{"compound": "rutile tin dioxide", "system": "antimony substitutional on tin, in its lowest form at each charge", "method": "DD-r2SCAN", "remark": "not checked against measurements", "defect relaxation volume in charge state +1 at EF = E_VBM [Å3]": -2.9, "relaxation volume in charge state +1 with the Fermi level at the conduction band minimum [Å3]": 5.7, "rate of change of the formation energy with equibiaxial tensile strain in (001), charge +1, Fermi level at the top of the valence band [meV/%]": 52, "linear coefficient of E_f(ε) for uniaxial stress in the [100] direction, ε > 0 in tension, charge state +1, εF at the VBM [meV/%]": 10}
{"compound": "Ge(111)–H (one H per surface Ge) after uptake of 14.4 O per nm²", "system": "1.25 nm² cell", "method": "r2SCAN+rVV10", "remark": "a rebuilt layer, which a real surface needn't reach", "mean net Bader charge before modification, lifted surface Ge atoms bonded to 4 added O atoms [e]": 0.31, "final mean Bader charge on lifted surface Ge with 4 bonds to added O [e]": 2.49}
{"compound": "Si-Ge bond breaking by H2O in the water-solvated Si(GeH₃)(SiH₃)(OH)-GeH₃ cluster model of SiGe", "system": "3 further explicit waters, in pure water, direct path with no adduct", "method": "B3LYP-D4/C-PCM", "remark": "this method missed its lab check; ωB97M-V's barriers for Ge and SiGe are far above those from measured etch rates", "free energy rise between the two structures that determine the ωB97M-V barrier (25 °C) [kJ/mol]": 99.7}
{"compound": "Mo on an Al site at the Σ5 (310)[001] symmetric tilt grain boundary of θ-phase CuAl₂", "system": "substituting for Al 2.2 Å from the boundary plane, one solute atom per 0.91 nm²", "method": "r2SCAN meta-GGA", "remark": "not checked against measurements", "impurity segregation energy with respect to a substitutional lattice site in bulk CuAl₂ (negative if bound) [eV]": -0.03}
{"compound": "Si(110):H (1 H per top Si)", "system": "etch step (*Si)(*SiH)2SiH → the surface without it + SiH2(g) (SiH2 leaving, with its neighbour's H), 1.25 nm² cell", "method": "HSE06-D3(BJ)//r2SCAN+rVV10", "remark": "its k-points omit Γ, so the gap may be too wide", "calculated pre-reaction bandgap of the thin slab with surface states [eV]": 2.51, "position of the slab's highest filled level prior to reaction, with the vacuum level set to zero [eV]": -5.54, "pre-reaction lowest unoccupied energy level of the slab with respect to vacuum [eV]": -3.03}
{"compound": "HF₂⁻ attack on the Ge-Ge bond of Ge(OGeH₃)₃-GeH₃ in aqueous solution (cluster model of native-oxide-covered germanium)", "system": "3 further explicit waters, etchant at 1 mol/L, associative path", "method": "PBE0-D3(BJ)/SMD//B3LYP-D4", "remark": "this method missed its lab check; the change with temperature is unreliable; rough, as its top isn't a saddle; ωB97M-V's barriers for Ge and SiGe are far above those from measured etch rates", "common logarithm of the transition-state theory (TST) rate per bond per second in 1 molar etchant at 80 °C": -10.4}
{"compound": "3C-SiC", "space_group": "F-43m", "system": "W on Si's site, net spin 0 μB at charge +2 and 1 μB at charge +1", "method": "HISS + one-dimensional multiphonon theory with HSE06 coupling", "remark": "from an extrapolated curve; other routes probably dominate; such values missed their lab check badly, and real capture can be far faster", "σn(T = 300 K) for direct multiphonon capture of an electron at a defect of charge +2 [cm²]": 2.5e-23}
{"compound": "pristine Ru(0001) slab", "system": "band of the symmetric C-H stretch of CH3 bonded to Al (one mode per cell) at the reacting site after the step AlMe2(OiPr) → AlMe(OiPr)* + Me*, 1.0 nm² cell", "method": "r2SCAN+rVV10", "remark": "not checked against measurements; the product may have lower forms", "IR intensity per cell with the field normal to the surface [km/mol]": 5.5}
{"compound": "reaction AlH3(N(CH3)3)* → AlH2(N(CH3)3)* + H* on Al-terminated RuAl(100) precovered with 2.5 (EtCp) per nm²", "system": "1.61 nm² cell", "method": "harmonic transition-state theory on r2SCAN+rVV10//rev-vdW-DF2", "remark": "the same calculation in rev-vdW-DF2 missed its lab check on clean surfaces' barriers; the layer rearranges into a higher form than its reference, and a lower one may exist; the search may have missed a lower arrangement of the layer; may be too fast, as any rise to the separated fragments isn't counted", "base-10 logarithm of the forward reaction rate constant in s⁻¹ at 200 °C": -1.4, "base-10 logarithm of the forward reaction rate constant in s⁻¹ at 300 °C": 1.2, "base-10 logarithm of the forward reaction rate constant in s⁻¹ at 400 °C": 3.1}
{"compound": "monoclinic hafnium oxide", "space_group": "P2₁/c", "system": "iridium at an interstitial site, charge 0, spin 1/2, about C1 symmetry, nucleus: Ir with 4 O at 2.07 to 2.47 Å and 4 Hf at 2.51 to 2.83 Å, part of the defect and with the most spin", "method": "DD-PBE0 on HSE06 geometries", "remark": "transition-metal guests' couplings missed their lab check; this charge is never the stable one; much of the isotropic part may be the PAW potential's error; the PAW potential made test molecules' isotropic parts too large; the orbital term is left out, and may be large; the isotropic part lacks core polarization", "A_iso(¹⁹³Ir) [MHz]": 201}
{"compound": "zirconium diboride", "space_group": "P6/mmm", "system": "Osᵢ migration", "method": "optB86b-vdW on r2SCAN geometries", "remark": "not checked against measurements; may not be converged with the cell's size", "solution energy at the highest saddle point, relative to bulk Os [eV]": 12.56}
{"compound": "MgZn7Se8", "space_group": "F-43m", "system": "Pd on Mg's site, an ordered alloy", "method": "HSE06 hybrid DFT", "PL band width W(300 K) for hole capture by the -1 state [eV]": 0.27}